Calculated properties

## RhF3 (space group Fd-3m)
r2SCAN results
static dielectric constant κ: 4.6

## braunite Mn7SiO12
r2SCAN+U results
vibrational free energy at 50 K: 72 meV/atom
vibrational free energy at 100 K: 71 meV/atom
vibrational free energy at 200 K: 64 meV/atom
vibrational free energy at 298 K: 50 meV/atom
vibrational free energy at 600 K: -28 meV/atom
vibrational free energy at 1000 K: -187 meV/atom

## ZrMgN2 (space group I41/amd), at a temperature of 600 K
r2SCAN results
κ_L along a in a single 100 nm grain: 4.0 W/(m·K)
lattice thermal conductivity along the b axis within a single 100 nm grain: 4.0 W/(m·K)
c-axis κ_ph within one 100 nm crystallite: 3.5 W/(m·K)

## BaCrS2 (space group P4/nmm)
r2SCAN results
vibrational free energy at 50 K: 31 meV/atom
vibrational free energy at 100 K: 27 meV/atom
vibrational free energy at 200 K: 7 meV/atom
vibrational free energy at 298 K: -24 meV/atom
vibrational free energy at 600 K: -161 meV/atom
vibrational free energy at 1000 K: -402 meV/atom

## AlSiP (space group R3m)
r2SCAN results
ε_∞: 9.04
vibrational part of the static dielectric constant: 1.46
refractive index n: 3.01
linear birefringence: 0.053
reflectance R (hν < E_g): 0.251
optical polarizability: 10.7 Å³ per formula unit

## CuMg2GaSe4 (space group I-42m)
r2SCAN+SOC results
conductivity-to-relaxation-time ratio (undoped, a direction, 900 K): 0.0018 ×10¹⁸ per Ω m s
undoped electrical conductivity over relaxation time along the c axis at 900 K: 0.0016 ×10¹⁸ per Ω m s

## MgZnO2 (space group Pmc21), holes
PBEsol on HSE06 bands+SOC results
a-axis drift mobility (300 K): 9.8 cm2/V·s
μ_drift (∥ b, 300 K): 1.5 cm2/V·s
carrier drift mobility in the c direction at 300 K: 4.3 cm2/V·s

## CdO (space group I4/mcm)
r2SCAN results
root-mean-square displacement of Cd along one axis at 0 K: 0.039 Å
root-mean-square displacement of O along one axis at 0 K: 0.060 Å

## moskvinite YNa2KSi6O15, at a temperature of 600 K
r2SCAN results
a-axis lattice thermal conductivity: 1.3 W/(m·K)
κ_L along b: 1.2 W/(m·K)
lattice thermal conductivity along the c axis: 0.98 W/(m·K)

## LuZnSn2 (space group P4/nmm)
PBEsol+SOC results
unscreened plasma frequency: 5.2 eV
⟨v_F²⟩^(1/2): 0.74 ×10⁶ m/s
total DOS at the Fermi level (both spins): 0.41 per eV per atom
dimensionless electron–phonon coupling (EPC) strength λ: 0.57
electron–phonon transport coupling constant λ_tr: 0.57
phonon energy ħω where cumulative λ_tr(ω) reaches λ_tr/2: 9.6 meV

## Cu2Ca3SrO6 (space group Cm)
r2SCAN results
root-mean-square displacement of Sr along one axis at 298 K: 0.069 Å
root-mean-square displacement of Ca along one axis at 298 K: 0.077 Å
root-mean-square displacement of Cu along one axis at 298 K: 0.068 Å
root-mean-square displacement of O along one axis at 298 K: 0.084 Å

## V7Si (space group I4/mmm)
r2SCAN results
temperature coefficient of resistance (TCR) at 300 K: 0.38 % per K
77 K resistivity: 11 uOhm cm
resistivity of a 8 nm nanowire along the most favorable of the three axes at 300 K: 82 uOhm cm
current-weighted average electron MFP ⟨ℓ⟩ at 300 K: 1.1 nm
Drude lifetime τ_D at T = 300 K: 4.0 fs
electronic part of the thermal conductivity at 300 K derived from the electrical resistivity via the W–F law: 8.7 W/(m·K)